Simulation summary

Formula  System  Functional  Remark  Franck–Condon shift dFC in charge state +2, from the geometry of charge state +1 [eV]  Electron–phonon coupling strength (Huang–Rhys factor) in charge state +2, from the geometry of charge state +1  Effective phonon energy at charge +2, +2/+1 configuration coordinate [meV]  Franck–Condon shift dFC in charge state +1, from the geometry of charge state +2 [eV]  Electron–phonon coupling strength (Huang–Rhys factor) in charge state +1, from the geometry of charge state +2  Effective phonon energy at charge +1, +2/+1 configuration coordinate [meV]
m-HfO₂  Irᵢ center, net magnetization 1 μB (q = +2), 0 μB (q = +1)  HISS  such values missed their lab check  0.97  26  30  1.04  27  32